compound & space group & system & theory & maximum lattice strain upon complete lithium intercalation [%] & average Li insertion potential [V] & interstitial lithium storage capacity [mAh/g] \\
\hline
MoCa$_2$O$_4$ & C2/m, monoclinic & element: Li & r²SCAN & 2.0 & 1.14 & 108 \\